Simulation summary

At the harmonic transition-state theory on optB88-vdW//rev-vdW-DF2 level, N2H4* dissociation into NH2NH* + H* on the Ru(0001) surface at an acac coverage of 2.5 nm⁻² (1.59 nm² cell, acac: acetylacetonate) (remark: the same calculation in rev-vdW-DF2 missed its lab check on clean surfaces' barriers; the barrier may be too high, as the path starts above the reactants' lowest state) shows a 200 °C forward rate constant, log10(k/s⁻¹) of 2.5, a 300 °C forward rate constant, log10(k/s⁻¹) of 4.5, a 400 °C forward rate constant, log10(k/s⁻¹) of 6.0 and a lg(k_rev/s⁻¹) at 300 °C, site-normalised, unit coverages of 4.9.